Simulation summary

| compound | system | theory | remark | result |
|---|---|---|---|---|
| Ti(OMe)4 adsorbed on bare monoclinic ZrO2(-111) | coverage 0.75 per nm², intact | r2SCAN+rVV10 | - | net Bader charge on the adsorbate -0.06 e; vacuum level shift on adsorption -1.33 eV |
| cyclo[CH2CHCHCHCHCHCHCH] adsorbed on Al/Cu-terminated η2-CuAl(001) (axes b < c < a) | - | rev-vdW-DF2 | - | net Bader charge on the adsorbate -1.77 e; work function change on adsorption (one adsorbate per 1.23 nm²) 0.04 eV; highest harmonic wavenumber of the adsorbate 3033 cm-1 |
| CO-precovered Mo(110) (12.5 CO per nm²) with adsorbed H₂O₂ | A = 1.12 nm² | rev-vdW-DF2 | - | net Bader charge on the adsorbate 0.02 e; work function change on adsorption -0.02 eV; highest harmonic wavenumber of the adsorbate 3358 cm-1 |
| O* on Ir(111) with 7.8 pre-adsorbed Cl* per nm² | A = 1.03 nm² | rev-vdW-DF2 | the layer rearranges into a higher form than its reference, and a lower one may exist; the search may have missed a lower arrangement of the layer | net Bader charge on the adsorbate -0.76 e; work function change on adsorption -0.08 eV; highest harmonic wavenumber of the adsorbate 491 cm-1 |
| OH on the (100) surface of rhodium | - | rev-vdW-DF2 | - | net Bader charge on the adsorbate -0.42 e; work function change on adsorption (one adsorbate per 1.16 nm²) -0.10 eV; highest harmonic wavenumber of the adsorbate 3579 cm-1 |
| OH on Si-precovered (15.6 nm⁻²), Si-terminated NiSi₂(111) | A = 1.15 nm² | rev-vdW-DF2 | the surface itself rearranges; the layer rearranges into a lower form than its reference | net Bader charge on the adsorbate -0.81 e; work function change on adsorption -0.31 eV; highest harmonic wavenumber of the adsorbate 3706 cm-1 |
| WCl₅ adsorbed on the H-precovered (7.2 nm⁻²), Si-terminated (112) surface of tetragonal WSi₂ | A = 1.24 nm² | rev-vdW-DF2 | the layer rearranges into a higher form than its reference, and a lower one may exist | net Bader charge on the adsorbate -1.32 e; work function change on adsorption 0.85 eV; highest harmonic wavenumber of the adsorbate 336 cm-1 |
| SiH2Cl2 adsorbed on Si-terminated IrSi(011) (axes b < a < c) precovered with 4.4 PF3 per nm² | A = 1.57 nm² | rev-vdW-DF2 | - | net Bader charge on the adsorbate 0.03 e; work function change on adsorption -0.15 eV; highest harmonic wavenumber of the adsorbate 2218 cm-1 |
| HfH(NH2)CpCl2 adsorbed on Hf/N-terminated HfN(100) | - | rev-vdW-DF2 | - | net Bader charge on the adsorbate -0.98 e; work function change on adsorption (one adsorbate per 1.03 nm²) 0.25 eV; highest harmonic wavenumber of the adsorbate 3434 cm-1 |
| Ti(OiPr)4 adsorbed on chlorinated monoclinic HfO2(-111), with 2.3 terminal Cl and 6.9 bridging Cl per nm² | intact molecule, surface coverage 0.57 nm^-2 | r2SCAN+rVV10 | - | net Bader charge on the adsorbate 0.01 e; vacuum level shift on adsorption -0.46 eV |
| NH₂NH on the (101̄5) face of ruthenium precovered by N,N′-dimethylacetamidinate at 2.4 per nm² | 1.69 nm² cell, Me-amd: N,N'-dimethylacetamidinate | rev-vdW-DF2 | - | net Bader charge on the adsorbate -0.35 e; work function change on adsorption -0.19 eV; highest harmonic wavenumber of the adsorbate 3335 cm-1 |
| Hf(NMe2)4 adsorbed on bare Re(0001) | coverage 0.95 per nm², intact | r2SCAN+rVV10 | - | net Bader charge on the adsorbate -0.14 e; work function change on adsorption -1.81 eV |
| SiH₂Cl₂ adsorbed on the Si-terminated (101̄2) face of TaSi₂ after preadsorption of 7.9 CH₃O species per nm² | A = 1.53 nm² | rev-vdW-DF2 | the surface itself rearranges; the layer rearranges into a lower form than its reference; an adsorbed state may be short-lived; it may split as it lands; the layer has a lower arrangement that the search missed; the search may have missed a lower arrangement of the layer; may include a further rebuilding of the surface | net Bader charge on the adsorbate 0.00 e; work function change on adsorption 0.15 eV; highest harmonic wavenumber of the adsorbate 2230 cm-1 |
| CHCC adsorbed on Al/Ru-terminated RuAl(110) | - | rev-vdW-DF2 | - | net Bader charge on the adsorbate -1.37 e; work function change on adsorption (one adsorbate per 1.01 nm²) -0.04 eV; highest harmonic wavenumber of the adsorbate 2989 cm-1 |
| Al(N(CH3)3) adsorbed on Al-terminated Ni2Al3(10-11) | - | rev-vdW-DF2 | - | net Bader charge on the adsorbate -0.06 e; work function change on adsorption (one adsorbate per 1.21 nm²) -1.26 eV; highest harmonic wavenumber of the adsorbate 3037 cm-1 |
| Ta(NMe2)5 adsorbed on fluorinated anatase TiO2(101), with 5.2 terminal F and 5.2 bridging F per nm² | intact molecule, surface coverage 0.86 nm^-2 | r2SCAN+rVV10 | the gap nearly closes, so it's sensitive to the cell and method | net Bader charge on the adsorbate 0.99 e; vacuum level shift on adsorption -2.81 eV; magnitude of the adsorbate's Hirshfeld spin moment 0.97 μB |
| CC(O)CC(CF3)O adsorbed on Al/Cu-terminated θ-CuAl2(101) | - | rev-vdW-DF2 | - | net Bader charge on the adsorbate -3.77 e; work function change on adsorption (one adsorbate per 1.88 nm²) 0.30 eV; highest harmonic wavenumber of the adsorbate 1467 cm-1 |
| CH₃C(CH₂)NCCHN* on Co/Si-terminated CoSi₂(110) | - | rev-vdW-DF2 | - | net Bader charge on the adsorbate -2.34 e; work function change on adsorption (one adsorbate per 1.21 nm²) -0.49 eV; highest harmonic wavenumber of the adsorbate 3054 cm-1 |
| additional H adatom on Al/Ni-terminated NiAl(110) already covered with 11.0 H per nm² | A = 1.64 nm² | rev-vdW-DF2 | - | net Bader charge on the adsorbate -0.49 e; work function change on adsorption 0.01 eV; highest harmonic wavenumber of the adsorbate 1071 cm-1 |
| NbI5 adsorbed on Si-terminated NbSi2(10-12) precovered with 5.2 I per nm² | 1.53 nm² cell | rev-vdW-DF2 | it may split as it lands | net Bader charge on the adsorbate -0.28 e; work function change on adsorption 0.26 eV; highest harmonic wavenumber of the adsorbate 246 cm-1 |